First-principles data

When Ti(CH2)Cl3 adsorbed on Si/Ti-terminated Ti5Si3(0001) is calculated with rev-vdW-DF2 (remark: the program warned about an electronic state), the shortest bond from adsorbate Ti to surface Si is 2.45 Å, the shortest bond from adsorbate Ti to surface Ti is 2.80 Å, the shortest bond from adsorbate C to surface Ti is 2.20 Å, the shortest bond from adsorbate H to surface Ti is 1.99 Å, the shortest bond from adsorbate Cl to surface Ti is 2.45 Å and the Ti-C bond length within the adsorbate is 2.19 Å.